- non-crystalline InGaZnO4 formed by cooling at 3 kelvin per picosecond, Zn atom (bonded to 4 O; 1.80 Å from the defect) at an O vacancy (charge +2; the missing O was bonded to 1 In, 1 Ga and 2 Zn; nearest metals Zn at 1.8 Å, Zn at 1.8 Å, Ga at 2.7 Å, In at 3.0 Å and Zn at 3.0 Å): LAK on r2SCAN geometries (remark: such values missed their lab check; a learned potential made the glass; includes a lasting rearrangement of the glass) nuclear quadrupole coupling constant C_Q of ⁶⁷Zn 16.0 MHz